Computed values

With BEEF-vdW, we obtain for CdSn5Te6 (space group C2/m) (+1% biaxial strain in the (001) plane) an energy relative to the unstrained cell of 1.087 meV/atom and a mean in-plane stress, positive in tension of 0.536 GPa. With rVV10, we obtain for Ne (space group Im-3m) (+1% biaxial strain in the (001) plane) an energy relative to the unstrained cell of -0.016 meV/atom and a mean in-plane stress, positive in tension of -0.007 GPa. With r2SCAN, we obtain for Ga2S3 (space group Cm) (-0.8% uniaxial strain along [001]) an energy relative to the unstrained cell of 0.245 meV/atom and a uniaxial stress, positive in tension of -0.286 GPa. Calculations on ordered AlAs0.8Sb0.2 (space group I-4) (+2.25% strain along [001], no Poisson relaxation) with GFN1-xTB (tight binding) yield an energy relative to the unstrained cell of 3.127 meV/atom and a uniaxial stress, positive in tension of 1.969 GPa. Calculations on CuAu5In2 (space group Pmm2) ((010) plane strained biaxially by -2%) with MACE-MPA-0 (machine-learned potential) yield an energy relative to the unstrained cell of 2.520 meV/atom and a mean in-plane stress, positive in tension of -0.988 GPa. Calculations on TlSe-type In0.5Ga0.5Se (biaxially strained by +3.6% in the (001) plane, cell otherwise fixed) with optPBE-vdW yield an energy relative to the unstrained cell of 10.85 meV/atom and a mean in-plane stress, positive in tension of 1.707 GPa. With MACE-MPA-0 (machine-learned potential), we obtain for Fe2PtAu3Ir2 (space group Pmmm) ((010) plane strained biaxially by -0.8%) an energy relative to the unstrained cell of 1.341 meV/atom and a mean in-plane stress, positive in tension of -1.789 GPa. Calculations on ordered Sn0.4Ge0.6Se (space group Immm) ((001) plane strained biaxially by -3%) with PET-MAD-S 1.6 (machine-learned potential) yield an energy relative to the unstrained cell of 14.88 meV/atom and a mean in-plane stress, positive in tension of -3.282 GPa. Calculations on Nb3MoRu2 (space group P4/mmm) (uniaxially strained by -1.5% along [001]) with PBEsol yield an energy relative to the unstrained cell of 3.414 meV/atom and a uniaxial stress, positive in tension of -4.473 GPa. With r2SCAN+D3(BJ), we obtain for La2SnBr2 (space group R-3m) ((0001) plane strained biaxially by +2%) an energy relative to the unstrained cell of 5.828 meV/atom and a mean in-plane stress, positive in tension of 1.289 GPa. Calculations on TiPdGe (space group Pnma) (-0.5% uniaxial strain along [001]) with MACE-MPA-0 (machine-learned potential) yield an energy relative to the unstrained cell of 0.221 meV/atom and a uniaxial stress, positive in tension of -0.901 GPa. With PET-OMat-S (machine-learned potential), we obtain for Sc4Ir3 (space group R-3m) (+1% uniaxial strain along [11-20]) an energy relative to the unstrained cell of 0.668 meV/atom and a uniaxial stress, positive in tension of 1.123 GPa. With PBEsol, we obtain for scheelite-type strontium tungsten oxide ((110) plane strained biaxially by -3.6%) an energy relative to the unstrained cell of 13.84 meV/atom and a mean in-plane stress, positive in tension of -3.370 GPa. Calculations on Ba3SrNb2O9 (space group P6_3/mmc) ((0001) plane strained biaxially by +1%) with SevenNet-l3i5 (machine-learned potential) yield an energy relative to the unstrained cell of 1.676 meV/atom and a mean in-plane stress, positive in tension of 1.539 GPa. With vdW-DF2, we obtain for B20 cobalt monogermanide ((001) plane strained biaxially by -1.2%) an energy relative to the unstrained cell of 1.092 meV/atom and a mean in-plane stress, positive in tension of -1.067 GPa. Calculations on Zn2TiO4 (space group P4322) (+0.75% biaxial strain in the (001) plane) with r2SCAN yield an energy relative to the unstrained cell of 0.712 meV/atom and a mean in-plane stress, positive in tension of 1.421 GPa.